Simulation summary

At the DD-r²SCAN level, a chromium-on-hafnium substitution (Cr_Hf) in baddeleyite-type HfO₂ (total spin moment of 2 μB in the +2 charge state and 1 μB in the +1 charge state) (remark: the same atoms are lower as another defect) shows a mass-weighted structural difference ΔQ = (Σ m_i ΔR_i²)^½ between charge states +2 and +1 of 3.75 amu^½ Å and a peak atomic displacement for the +2/+1 charge-state pair of 0.26 Å.
According to DFT-HSE06, an O vacancy near the interface of SiO2 on 4H-SiC(11-20) (4.7 Å into the amorphous SiO2 from interface 2, at a site bonded to 2 Si) (remark: one site in one model; a metastable level; this method missed its lab check; includes rebonding) has a mass-weighted atomic displacement on charge capture or emission, ΔQ (+1/0) of 10.2 amu^½ Å.
At the HISS level, Cr on Si's site in alpha-quartz SiO2 [P3221] (net spin 1 μB at charge +1 and 2 μB at charge 0) shows a mass-weighted structural difference ΔQ = (Σ m_i ΔR_i²)^½ between charge states +1 and 0 of 1.53 amu^½ Å and a peak atomic displacement for the +1/0 charge-state pair of 0.11 Å.
According to DFT-HSE06, interstitial silicon (Siᵢ) in β-Si₃N₄ (total spin moment of 0 μB in the -2 charge state and 1 μB in the -3 charge state) has a mass-weighted structural difference ΔQ = (Σ m_i ΔR_i²)^½ between charge states -2 and -3 of 5.74 amu^½ Å and a peak atomic displacement for the -2/-3 charge-state pair of 0.53 Å.
According to DFT-HSE06, a tungsten-on-silicon substitution (W_Si) in zinc-blende SiGe [F4̄3m] (chemically ordered alloy, total spin moment of 2 μ_B in the 0 charge state and 1 μ_B in the -1 charge state) (remark: the same atoms are lower as another defect; the spin is unsure) has a mass-weighted structural difference ΔQ = (Σ m_i ΔR_i²)^½ between charge states 0 and -1 of 0.84 amu^½ Å and a peak atomic displacement for the 0/-1 charge-state pair of 0.04 Å.
At the DFT-r2SCAN level, interstitial Rh in wurtzite GaN [P63mc] (net spin 1 μB at charge +2 and 2 μB at charge +1) shows a mass-weighted structural difference ΔQ = (Σ m_i ΔR_i²)^½ between charge states +2 and +1 of 2.67 amu^½ Å and a peak atomic displacement for the +2/+1 charge-state pair of 0.14 Å.
According to HISS, Co on Zr's site in monoclinic ZrO2 [P21/c] (net spin 5 μB at charge 0 and 4 μB at charge -1) has a mass-weighted structural difference ΔQ = (Σ m_i ΔR_i²)^½ between charge states 0 and -1 of 3.11 amu^½ Å and a peak atomic displacement for the 0/-1 charge-state pair of 0.27 Å.
According to DD-r²SCAN, substitutional silver (Ag_Ge) in alpha-Ge (total spin moment of 1 μB in the 0 charge state and 2 μB in the -1 charge state) (remark: the spin is unsure) has a mass-weighted structural difference ΔQ = (Σ m_i ΔR_i²)^½ between charge states 0 and -1 of 2.51 amu^½ Å and a peak atomic displacement for the 0/-1 charge-state pair of 0.09 Å.
At the DFT-HSE06 level, the nitrogen interstitial (Nᵢ) in InGaZnO₄ [P2/m] (cation-ordered structure, total magnetic moment 0 μB for q = +3 and 1 μB for q = +2) (remark: an unsure charge correction) shows a mass-weighted structural difference ΔQ = (Σ m_i ΔR_i²)^½ between charge states +3 and +2 of 3.40 amu^½ Å and a peak atomic displacement for the +3/+2 charge-state pair of 0.15 Å.
At the HISS level, interstitial Ge in diamond cubic Si [Fd-3m] (net spin 1 μB at charge +1 and 0 μB at charge 0, in a metastable form at charge 0) (remark: one charge is never the lowest (negative U)) shows a mass-weighted structural difference ΔQ = (Σ m_i ΔR_i²)^½ between charge states +1 and 0 of 6.65 amu^½ Å and a peak atomic displacement for the +1/0 charge-state pair of 0.75 Å.
At the DFT-r2SCAN level, a complex of a chlorine-on-carbon substitution and a carbon vacancy defect (Cl_C–v_C) in 4H-SiC (both on k sites of C, spin moment 0 μB in charge state +3 and 1 μB in charge state +2, metastable in charge state +3) shows a mass-weighted structural difference ΔQ = (Σ m_i ΔR_i²)^½ between charge states +3 and +2 of 1.81 amu^½ Å and a peak atomic displacement for the +3/+2 charge-state pair of 0.26 Å.
At the HISS level, an oxygen vacancy defect (v_O) in beta-Ga₂O₃ (3-coordinate O site, mean O–Ga bond length 1.91 Å, spin-only moments 0 μB (charge +2) and 1 μB (charge +1), charge +2 in a higher-lying local minimum) (remark: one charge is never the lowest (negative U)) shows a mass-weighted structural difference ΔQ = (Σ m_i ΔR_i²)^½ between charge states +2 and +1 of 8.01 amu^½ Å and a peak atomic displacement for the +2/+1 charge-state pair of 0.90 Å.
According to DFT-HSE06, extra O atom at an interstitial site near the amorphous Al₂O₃/amorphous InGa₃Zn₂O₈ interface (6.4 Å into the amorphous InGa3Zn2O8 from interface 2, bonded to 1 O at charge +2, bonded to 1 Ga + 2 In + 1 Zn at charge -2) (remark: one site in one model; a metastable level; the glass itself may hold the carrier; the defect moves or rebonds away from this site; this method missed its lab check; includes rebonding) has a mass-weighted atomic displacement on charge capture or emission, ΔQ (0/-1) of 15.6 amu^½ Å.
According to DFT-HSE06, a rhodium-on-zinc substitution (Rh_Zn) in wurtzite ZnO (total spin moment of 1 μB in the +2 charge state and 2 μB in the +1 charge state) has a mass-weighted structural difference ΔQ = (Σ m_i ΔR_i²)^½ between charge states +2 and +1 of 2.50 amu^½ Å and a peak atomic displacement for the +2/+1 charge-state pair of 0.23 Å.
According to DD-r²SCAN, a zinc-on-lanthanum substitution (Zn_La) in hexagonal La₂O₃ [P3̄m1] (total spin moment of 1 μB in the 0 charge state and 0 μB in the -1 charge state) (remark: the same atoms are lower as another defect) has a mass-weighted structural difference ΔQ = (Σ m_i ΔR_i²)^½ between charge states 0 and -1 of 3.60 amu^½ Å and a peak atomic displacement for the 0/-1 charge-state pair of 0.23 Å.
At the DFT-HSE06 level, extra H atom at an interstitial site near the amorphous HfO₂/amorphous Al₂O₃ interface (amorphous HfO₂ layer, 4.5 Å away from interface 2, bonded to 1 oxygen when the charge is +1 and to 2 hafnium when it is -1) (remark: one site in one model; a metastable level; the H stays a proton, with its electrons on the stack's own atoms; not converged with the cell's size; this method missed its lab check; includes rebonding) shows a mass-weighted atomic displacement on charge capture or emission, ΔQ (0/-1) of 17.0 amu^½ Å.
According to DFT-HSE06, extra H atom at an interstitial site near the amorphous Al₂O₃/amorphous InGaZnO₄ interface (amorphous InGaZnO₄ layer, 0.4 Å away from interface 2, bonded to 1 oxygen when the charge is +1 and to 1 indium when it is -1) (remark: one site in one model; one charge is only metastable; the glass itself may hold the carrier; its depth differs with its charge; this method missed its lab check; includes rebonding) has a mass-weighted atomic displacement on charge capture or emission, ΔQ (+1/-1) of 20.6 amu^½ Å.
At the DFT-HSE06 level, the H interstitial near the SiO₂/Si(001) interface (model 2) (Δz = 0.1 Å into Si from interface 2, 2 Si bonded in the +1 state, 1 Si in the -1 state) (remark: one site in one model; its depth differs with its charge; this method missed its lab check; includes rebonding) shows a mass-weighted atomic displacement on charge capture or emission, ΔQ (0/-1) of 7.9 amu^½ Å.
According to HISS, a ruthenium-on-aluminum substitution (Ru_Al) in wurtzite AlN (total spin moment of 1 μB in the 0 charge state and 2 μB in the -1 charge state) (remark: the spin is unsure) has a mass-weighted structural difference ΔQ = (Σ m_i ΔR_i²)^½ between charge states 0 and -1 of 1.04 amu^½ Å and a peak atomic displacement for the 0/-1 charge-state pair of 0.14 Å.
According to DFT-HSE06, an O vacancy near the interface of HfO2/SiO2 on Si0.75Ge0.25(001) strained to Si (0.1 Å into the amorphous SiO2 from interface 1, the upper (001) face of Si0.75Ge0.25 against SiO2, at a site bonded to 2 Si) (remark: one site in one model; one charge is only metastable; this method missed its lab check; includes rebonding) has a mass-weighted atomic displacement on charge capture or emission, ΔQ (0/-2) of 10.4 amu^½ Å.
According to DFT-HSE06, an N vacancy near the interface of Si4O5N2 on Si(001) (4.1 Å into the amorphous Si4O5N2 from interface 1, at a site bonded to 3 Si) (remark: one site in one model; a metastable level; the defect moves or rebonds away from this site; this method missed its lab check; includes rebonding) has a mass-weighted atomic displacement on charge capture or emission, ΔQ (0/-1) of 19.5 amu^½ Å.
According to DFT-HSE06, the cobalt interstitial (Coᵢ) in α-Al₂O₃ (total spin moment of 1 μB in the 0 charge state and 0 μB in the -1 charge state) (remark: one charge is never the lowest (negative U)) has a mass-weighted structural difference ΔQ = (Σ m_i ΔR_i²)^½ between charge states 0 and -1 of 6.34 amu^½ Å and a peak atomic displacement for the 0/-1 charge-state pair of 0.64 Å.
At the HISS level, a gallium vacancy defect (v_Ga) in ZB GaAs (total spin moment of 3 μB in the 0 charge state and 2 μB in the -1 charge state) (remark: the spin is unsure) shows a mass-weighted structural difference ΔQ = (Σ m_i ΔR_i²)^½ between charge states 0 and -1 of 4.66 amu^½ Å and a peak atomic displacement for the 0/-1 charge-state pair of 0.30 Å.